With HSE06+D3, we obtain for SnAlAgTe4 [I-4] a net moment of 0.00 μB/atom.
Calculations on Sc5Si2Te2 [Cmce] with r2SCAN yield a net moment of 0.22 μB/atom.
Calculations on Hf5In2N3 [R-3m] with r2SCAN yield a net moment of 0.00 μB/atom.
Calculations on CdCuAgGeSe4 [I-4] with r2SCAN+rVV10 yield a net moment of 0.00 μB/atom.
With r2SCAN, we obtain for V5Ge2B [I4/mcm] a net moment of 0.00 μB/atom.
With r2SCAN, we obtain for SnC6P2H18Cl4 [P21/c] a net moment of 0.00 μB/atom.
Calculations on GaCuOSe [P21/c] with r2SCAN yield a net moment of 0.00 μB/atom.
With r2SCAN, we obtain for Sb5Se8 [F-43m] a net moment of 0.00 μB/atom.
With r2SCAN, we obtain for In2S5 [P21/c] a net moment of 0.00 μB/atom.
With r2SCAN+rVV10, we obtain for SnY3N2 [P63/mmc] a net moment of 0.00 μB/atom.
Calculations on ordered CuGa0.9375Al0.0625TeS [P1] with r2SCANh yield a net moment of 0.00 μB/atom.
With r2SCAN, we obtain for In24GeSi23O72 [P312] a net moment of 0.00 μB/atom.